DFT results

optB88-vdW run on LaCdPS [R-3m], +3.6% shear deformation between [0001] and [1-100] finished: m_e* = 0.17 mₑ
HSE06 hybrid DFT run on Mg3Pt2Sn2 [R-3m] (remark: without LO-TO splitting) finished: highest optical phonon frequency at Γ = 321 cm^-1
HSE06 hybrid DFT run on PbCdSnTe3 [P3m1], +1.2% (0001) biaxial strain finished: calculated min. direct gap = 0.908 eV
r²SCAN+D3(BJ) run on Po3AsP [P2/c], +0.75% (100) biaxial strain finished: volume per atom = 29.8 Å3/atom
r2SCAN meta-GGA run on Cd7S2Se2Te3 [C2/m] finished: ΔH_f = -0.53 eV atom⁻¹
r²SCAN+D3(BJ) run on Ti2SnPtS8 [P2/m], -0.5% (001) biaxial strain finished: volume per atom = 20.1 Å3/atom
r2SCAN meta-GGA run on ordered Sn0.125Si0.875 [P-4m2], at the lattice parameters of GeSi7 (remark: without LO-TO splitting) finished: highest optical phonon frequency at Γ = 528 cm^-1
r2SCAN meta-GGA run on ZnCdHg4S2Se4 [Cm], +4.5% (100) biaxial strain finished: volume per atom = 28.1 Å3/atom
PET-OMat-S (machine-learned potential) run on SmS2 (samarium disulfide) [P21/c] finished: volume per atom = 21.3 Å3/atom
PBEsol+DMFT run on ferroelectric LN, +4.5% shear deformation between [0001] and [11-20] finished: largest lasting magnetic moment of any d shell in the paramagnetic regime = 0.000 Bohr magnetons, instantaneous d-shell moment (maximum over sites) = 1.362 Bohr magnetons
EAM (force field) run on PtAu2Fe4 [Cmmm] finished: frequency of the lowest Γ-point optical mode (negative values denote imaginary frequencies) = 28.88 cm^-1
evGW0@r²SCAN run on LiAg2PSe4 [I-4], at the lattice parameters of LiAg2SbSe4 finished: calculated min. direct gap = 2.262 eV